r²SCAN+rVV10 predicts that the reaction N-H* + Mg(EtCp)2 → N-Mg(EtCp)* + EtCpH (first ligand exchange) on β-Si3N4(0001) functionalized with 6.0 NH2 and 6.0 NH per square nanometer (1.50 nm² cell) has a newly formed Mg–N bond distance in the final state of 2.01 Å.